With HSE06, we obtain for an O vacancy in a stack of amorphous HfO2 between TiN(001) electrodes with 5.2 more O per nm² (4.2 Å from the electrode's outer plane at interface 1, in the amorphous HfO2, at a site bonded to 4 Hf, 8.6×10¹³ per cm²) (remark: one site in one model) a number of electrons donated to the metal gate by the defect, Bader partitioning of 0.74 and a minimum Hf-Hf distance across the vacant site of 3.36 Å.